Simulation summary

Cr3LiCl8 (R-3m); r²SCAN+U+rVV10; principal EFG component Vzz at the Li site 0.01 ×10²¹ V/m²; principal EFG component Vzz at the Cr site -5.42 ×10²¹ V/m²; EFG asymmetry parameter η at the Cr site 0.03; magnitude of e²qQ/h at the Cr site 19.7 MHz; highest nuclear quadrupole resonance frequency of chromium 9.83 MHz
RbSO2Br (Pmmn); r²SCAN+rVV10; principal EFG component Vzz at the Rb site 1.64 ×10²¹ V/m²; EFG asymmetry parameter η at the Rb site 0.55; magnitude of e²qQ/h at the Rb site 5.30 MHz; highest nuclear quadrupole resonance frequency of rubidium 2.78 MHz; principal EFG component Vzz at the S site -17.3 ×10²¹ V/m²; EFG asymmetry parameter η at the S site 0.53
TiTe (P-6m2); DFT-r2SCAN; principal EFG component Vzz at the Ti site 0.32 ×10²¹ V/m²; EFG asymmetry parameter η at the Ti site 0.00; magnitude of e²qQ/h at the Ti site 1.88 MHz; highest nuclear quadrupole resonance frequency of titanium 0.404 MHz; principal EFG component Vzz at the Te site 0.97 ×10²¹ V/m²; EFG asymmetry parameter η at the Te site 0.00
AuCuHf2 (P4mm); DFT-r2SCAN; principal EFG component Vzz at the Cu site -2.00 ×10²¹ V/m²; EFG asymmetry parameter η at the Cu site 0.00; magnitude of e²qQ/h at the Cu site 10.6 MHz; highest nuclear quadrupole resonance frequency of copper 5.31 MHz